Computed values

Calculations on the electron-impact fragmentation of SiHBr3 gas into the cation SiHBr2⁺ and the atomic anion Br⁻ with CCSD(T)//ωB97X-D3(BJ) (remark: not checked against measurements) yield a thermochemical onset at 0 K of 8.21 eV.